Computed values

| Compound | Space group | Case | Functional | Frequency at 50% cumulative lattice thermal conductivity for 100 nm grains [1/cm] | Frequency at 90% cumulative lattice thermal conductivity for 100 nm grains [1/cm] |
|---|---|---|---|---|---|
| HgZnSe2 | Pna2_1 | at T = 300 K | r²SCAN+rVV10 | 43 | 100 |
| LiSi2N3 | Cmc2_1 | at T = 300 K | r²SCAN | 199 | 374 |
| UMoO5 | Pcca | at T = 600 K | r²SCAN+U | 86 | 485 |
| In2SnSiP4 | Fmm2 | at T = 300 K | r²SCAN | 52 | 100 |
| CaZnSbF | P4/nmm | at 300 K | r²SCAN | 53 | 201 |
| Ba4OF6 | P42/nmc | at 300 K | r²SCAN | 49 | 100 |
| GdMnGe2O7 | Cmme | at T = 300 K | r²SCAN+U | 83 | 298 |
| SrCa2Sb2 | P-3m1 | at T = 600 K | r²SCAN+rVV10 | 53 | 87 |
| Ba3NbF10 | Cmcm | at T = 300 K | r²SCAN | 51 | 351 |
| Cr3BO6 | Pnma | at T = 300 K | r²SCAN+U | 136 | 255 |
| Ca10(AsO4)6Se | P-3 | at T = 300 K | r²SCAN | 65 | 212 |
| Ga4SnO7 | Pmn2_1 | at T = 300 K | r²SCAN | 51 | 232 |
| SrZnMn(PO4)2 | P-1 | at T = 600 K | r²SCAN+U | 57 | 202 |
| BiGa2Se4 | P4/nnc | at T = 300 K | r²SCAN+rVV10 | 39 | 153 |
| CaSnF6 | R-3 | at T = 300 K | r²SCAN | 51 | 282 |
| Ba4BiSbO | I4mm | at T = 600 K | r²SCAN+rVV10 | 36 | 132 |
| Rb3SbS3 | P2_13 | at T = 300 K | r²SCAN+rVV10 | 24 | 52 |
| Nd2O2Te | I4/mmm | at 300 K | r²SCAN | 84 | 394 |
| Sn3O4 | P42/mbc | at 600 K | r²SCAN | 45 | 232 |
| pyrite-type MgSe2 | Pa-3 | at 300 K | r²SCAN | 73 | 115 |
| AgInGeS4 | I-4 | at T = 600 K | r²SCAN+rVV10 | 32 | 80 |
| CaPdIrO6 | P-31c | at T = 300 K | r²SCAN | 95 | 177 |
| NaSmCoWO6 | P21 | at 300 K | r²SCAN+U | 60 | 186 |
| Ca3Se2S | Immm | at 300 K | r²SCAN+rVV10 | 98 | 167 |